Computed values

| Compound | Symmetry | Theory | Result |
|---|---|---|---|
| LaPt6B2 | P6/mmm | r²SCAN | shear elastic modulus 49.2 GPa; elastic modulus 135 GPa; Poisson ratio 0.38; calculated density 14.5 g/cm^3; K 183 GPa; elastic anisotropy index Aᵁ 2.5 |
| Sr6PN2Cl3 | C2/m | r2SCAN+rVV10 | energy above the hull (EAH) 36 meV atom⁻¹; cohesive energy (E_coh) 4.19 eV per atom; calculated density 3.83 g/cm^3 |